Simulation summary

SnPt$_{2}$STe$_{2}$Se$_{3}$ (space group Cm, monoclinic) by r2SCAN+D3(BJ) (remark: doubtful: the cell and its end members may not have kept one structure) -> excess enthalpy over a mechanical mixture of Cm SnPt$_{2}$SSe$_{5}$ and Cm SnPt$_{2}$STe$_{5}$ 1.556 meV atom⁻¹